Calculated properties

Task: estimate the GGA-PBEsol result for AuMn₂NiO₄ in Pmmm.
Answer: net magnetization 1.14 μ_B/atom

Task: estimate the LDA result for Pb₃HgS₄ in R3̄m.
Answer: harmonic mean of the directional hole effective masses 0.339 m₀